DFT results

Gd5Tc2O12 (C2/m) by r2SCAN meta-GGA => ΔE to next VB (same spin) 0.03 eV
Tl2NpGeSe4 (P2/m) by r²SCAN+rVV10 => ΔE to next VB (same spin) 0.29 eV